compound & symmetry & case & functional & remark & ionization energy [eV] & experiment \\
\hline
InGa5N6 & C2 & (100) surface, 14.6 Å film & r²SCAN & - & 5.97 & - \\
SrGeV2O8 & C2/m & (100) surface, 12.6 Å film & MGGAC & - & 6.84 & - \\
(11$\bar{2}$0)-oriented AlGaN$_2$ surface & No. 156 & 6.3 Å film & HSE06@PBE & - & 6.69 & - \\
ZrTi$_2$Sn$_2$Se$_{10}$ & - & two-dimensional crystal & PBEsol & - & 5.59 & - \\
(11$\bar{2}$0)-oriented Ga$_5$N$_2$PAs$_2$ surface & No. 160 & 7.3 Å film & WC & - & 5.10 & - \\
AsP$_5$ & No. 8 & two-dimensional crystal, 3 layers & sX-LDA & doubtful & 5.24 & - \\
(1 1 0)-oriented Rb$_3$RhH$_6$ surface & No. 225 & 9.1 Å film & optB86b-vdW & - & 3.77 & - \\
HfSnPtS$_6$ & No. 149 & two-dimensional crystal, 1 layer & r²SCAN+rVV10 & - & 6.87 & - \\
CsSbF4 & C2 & (100) surface, 11.3 Å film & mBEEF & - & 7.19 & - \\
RbAuSeS2 & C2/c & (100) surface, 9.1 Å film & LDA & doubtful: the cells may differ in a second way, such as a distortion that only some of them made, so their differences needn't come from the stated change & 5.01 & - \\
(1 1 0)-oriented NaAgC$_2$ surface & No. 123 & 15.8 Å film & r²SCAN & - & 5.29 & - \\
Cu2HgSiS3Se & Cm & (010) surface, 7.8 Å film & PBEsol & - & 5.68 & - \\
YHSe2 & - & neutral Se vacancy (3-fold site) in a sheet, 32-atom cell & HSE06 & doubtful & 6.67 & - \\
ZnLiNaSe2(010) & No. 12 & slab thickness = 4.0 Å & PBEsol & - & 5.17 & - \\
(1 0 0)-oriented MgZnTe$_2$ surface & No. 33 & 11.4 Å film & r²SCAN & - & 5.77 & - \\
In2PbF4 & I4/mmm & sheet, 2 layers & r²SCAN+rVV10 & - & 4.80 & - \\
ZnSbI & No. 63 & two-dimensional crystal, 1 layer & PBEsol+D3(BJ) & - & 4.63 & - \\
(10$\bar{1}$0)-oriented CaAgBi surface & No. 186 & 4.2 Å film & BEEF-vdW & - & 4.29 & - \\
MnTeMoO$_6$ & No. 18 & two-dimensional crystal, 1 layer & rVV10 & not the ground state & 6.02 & - \\
(1 1 0)-oriented Nowotny–Juza lithium zinc arsenide surface & - & 4.2 Å film & r²SCAN & - & 4.21 & - \\
(11$\bar{2}$0)-oriented CaZnSi surface & No. 194 & 4.2 Å film & r²SCAN & - & 3.35 & - \\
(0 1 0)-oriented Ba$_2$ZnSn surface & No. 11 & 12.0 Å film & PBEsol & - & 2.66 & - \\
TeSe5 & C2 & (100) surface, 15.8 Å film & LDA & - & 5.64 & - \\
(0 0 1)-oriented Pb$_5$S$_4$Se surface & No. 87 & 11.9 Å film & PBEsol & - & 4.45 & - \\
(1 0 0)-oriented CdHgS$_2$ surface & No. 33 & 7.2 Å film & sX-LDA & - & 6.39 & - \\
(0 0 1)-oriented SnSSe surface & No. 216 & 10.6 Å film & PBEsol & - & 5.71 & - \\
CuInS2 & Pnma & (100) surface, 6.4 Å film & PBEsol+D3 & - & 5.74 & CuInS2 (I-42d): ionisation energy 5.05 eV \\
(1 1 0)-oriented NaBa$_2$RuO$_6$ surface & No. 225 & 5.8 Å film & r²SCAN+rVV10 & - & 4.61 & - \\
ZrSnS4 & P21/m & sheet, 2 layers & LDA & - & 6.75 & - \\
(1 0 0)-oriented Ag$_2$GaBO$_4$ surface & No. 82 & 4.8 Å film & HSE03 & - & 5.38 & - \\
AsP$_3$ & No. 8 & two-dimensional crystal, 2 layers & r²SCAN+D3(BJ) & doubtful & 5.92 & - \\
(0 1 0)-oriented K$_2$HgTe$_2$ surface & No. 12 & 7.0 Å film & LDA & - & 5.02 & - \\